Simulation summary

Within DFT-r2SCAN, PbSnTe2 (space group Pmm2) is found to have a theoretical smallest direct gap of 0.376 eV. Within HSE06@PBE, K4ZnP2 (space group R-3m, no. 166) (shear strain of +3% between the [0001] and [1-100] directions) is found to have a theoretical smallest direct gap of 1.686 eV.